1. elemental silicon, complex of an interstitial F atom and a single vacancy, charge 0, spin 1/2, about Cs symmetry, nucleus: Si with 4 Si at 2.35 to 2.36 Å, 5.82 Å from the atom with the most spin: DD-PBE0 on HSE06 geometries (remark: the isotropic part lacks core polarization) ²⁹Si isotropic hyperfine coupling constant -21.2 MHz, ²⁹Si dipolar hyperfine coupling T (A∥ = a_iso + 2T) -2.03 MHz